Calculated properties

At the r2SCAN with spin–orbit coupling level, Al1 Fe3 Ga1 (R-3m, no. 166) shows a Fe orbital moment for magnetization along the c axis of 0.055 μB, a Ga orbital moment for magnetization along the c axis of -0.001 μB, an orbital moment per Fe atom (M ∥ a) of 0.054 μB and an orbital moment per Ga atom (M ∥ a) of -0.002 μB.

At the r2SCAN with spin–orbit coupling level, Co3 Cr1 Ti4 (P4/mmm, no. 123) shows a Cr orbital moment for magnetization along the c axis of -0.011 μB and an orbital moment per Cr atom (M ∥ a) of -0.008 μB.

According to r2SCAN with spin–orbit coupling, Fe2MoAl (Fm-3m) has a Fe orbital moment for magnetization along the c axis of 0.056 μB.

According to r2SCAN with spin–orbit coupling, As4 Fe1 Ir1 (P2/m, no. 10) has an orbital magnetic moment of iron with spins along [1 0 0.61] of 0.050 μB, an orbital magnetic moment of iridium with spins along [1 0 0.61] of 0.020 μB and an orbital magnetic moment of iron with spins along the b axis of 0.019 μB.

According to r2SCAN with spin–orbit coupling, As1 Co1 Cr1 (P-62m, no. 189) has a Cr orbital moment for magnetization along the c axis of -0.003 μB, a Co orbital moment for magnetization along the c axis of 0.037 μB, an orbital moment per Cr atom (M ∥ a) of -0.006 μB and an orbital moment per Co atom (M ∥ a) of 0.039 μB.

According to r2SCAN with spin–orbit coupling, Cl6 Cr1 Na1 Pb1 (P-31c, no. 163) has a Cr orbital moment for magnetization along the c axis of -0.019 μB and a Cr orbital magnetic moment (spin quantization axis along [1 −1 0]) of -0.019 μB.

According to r2SCAN with spin–orbit coupling, Mn1 Rh1 Sn4 (I422, no. 97) has a Mn orbital moment for magnetization along the c axis of 0.024 μB, a Rh orbital moment for magnetization along the c axis of 0.029 μB, an orbital moment per Mn atom (M ∥ a) of 0.021 μB and an orbital moment per Rh atom (M ∥ a) of 0.036 μB.

At the r2SCAN with spin–orbit coupling level, hexagonal iron monostannide shows a Fe orbital moment for magnetization along the c axis of 0.070 μB and an orbital moment per Fe atom (M ∥ a) of 0.069 μB.

According to r2SCAN with spin–orbit coupling, FeF<sub>4</sub> (iron(IV) fluoride) (P2<sub>1</sub>/c, no. 14) has an orbital magnetic moment of iron with spins along [0.05 0 1] of 0.002 μB and an orbital magnetic moment of iron with spins along the b axis of 0.003 μB.

According to r2SCAN with spin–orbit coupling, Fe2Rh3Zn (P4/mmm) has a Fe orbital moment for magnetization along the c axis of 0.062 μB and an orbital moment per Fe atom (M ∥ a) of 0.058 μB.

At the r2SCAN with spin–orbit coupling level, V5Fe2 (C2/m) shows a Fe orbital magnetic moment (spin quantization axis along [301]) of 0.037 μB and an orbital magnetic moment of iron with spins along the b axis of 0.035 μB.

At the r2SCAN with spin–orbit coupling level, In1 Pd14 Pt1 (Amm2, no. 38) shows a Pt orbital moment for magnetization along the c axis of 0.105 μB and an orbital moment per Pt atom (M ∥ a) of 0.101 μB.

According to r2SCAN with spin–orbit coupling, AuVSe2 (P63/mmc) has an orbital magnetic moment of vanadium with spins along [−0.13 0 1] of 0.005 μB, an orbital magnetic moment of selenium with spins along [−0.13 0 1] of 0.003 μB, an orbital magnetic moment of vanadium with spins along [1 0 0.01] of -0.010 μB and an orbital magnetic moment of selenium with spins along [1 0 0.01] of 0.001 μB.

According to r2SCAN with spin–orbit coupling, Cr1 Mo1 Pt1 Ru1 (Pmmm, no. 47) has an orbital moment per Ru atom (M ∥ a) of 0.014 μB and an orbital moment per Pt atom (M ∥ a) of 0.011 μB.

According to r2SCAN with spin–orbit coupling, BaCrS2 (P4/nmm) has an orbital moment per Cr atom (M ∥ a) of -0.011 μB.

At the r2SCAN with spin–orbit coupling level, Br9 Mo2 Rb3 (P6<sub>3</sub>/mmc, no. 194) shows a Mo orbital moment for magnetization along the c axis of -0.011 μB and an orbital moment per Mo atom (M ∥ a) of -0.012 μB.

At the r2SCAN with spin–orbit coupling level, Ga5 Mn1 Rh6 (Cmmm, no. 65) shows a Mn orbital moment for magnetization along the c axis of 0.019 μB and an orbital magnetic moment of manganese with spins along the b axis of 0.018 μB.

According to r2SCAN with spin–orbit coupling, Sc3FePd2 (P4/mmm) has a Fe orbital moment for magnetization along the c axis of 0.054 μB and an orbital moment per Fe atom (M ∥ a) of 0.058 μB.

At the r2SCAN with spin–orbit coupling level, Br6 Cr1 Mg2 (C2/m, no. 12) shows a Cr orbital magnetic moment (spin quantization axis along [301]) of 0.013 μB and an orbital magnetic moment of chromium with spins along the b axis of -0.005 μB.

According to r2SCAN with spin–orbit coupling, Gd1 Li1 Se2 (R-3m, no. 166) has a Gd orbital magnetic moment (spin quantization axis along [1 2 −3]) of 0.019 μB and an orbital magnetic moment of gadolinium with spins along [0.50 1 0.02] of 0.019 μB.

According to r2SCAN with spin–orbit coupling, Co4 Sc3 Ti1 (P4/mmm, no. 123) has a Ti orbital moment for magnetization along the c axis of -0.015 μB and an orbital moment per Ti atom (M ∥ a) of -0.016 μB.

According to r2SCAN with spin–orbit coupling, Al3 Cr1 Sc2 (R-3m, no. 166) has a Cr orbital moment for magnetization along the c axis of -0.013 μB and an orbital moment per Cr atom (M ∥ a) of -0.011 μB.

According to r2SCAN with spin–orbit coupling, Co8 Mg3 Y1 (R3m, no. 160) has an Y orbital moment for magnetization along the c axis of -0.015 μB and an orbital moment per Y atom (M ∥ a) of -0.015 μB.

At the r2SCAN with spin–orbit coupling level, Cr1 Ni1 Pt2 (Pmmm, no. 47) shows a Ni orbital moment for magnetization along the c axis of 0.057 μB and an orbital magnetic moment of nickel with spins along the b axis of 0.047 μB.